DFT results

Mn2GeBr6 [P-31m], P-31m order with 33% unlike pairs by LDA (remark: doubtful: it includes the strain energy of another functional's geometry) → formation energy per atom -0.80 eV/atom
PbSrSTe [R3m] by r2SCAN+rVV10 → formation energy per atom -1.42 eV/atom
ScOF [Pmmn] by RPA@r2SCAN → formation energy per atom -3.97 eV/atom
MoCaS₄ [I4₁/a] by PBEsol → formation energy per atom -0.87 eV/atom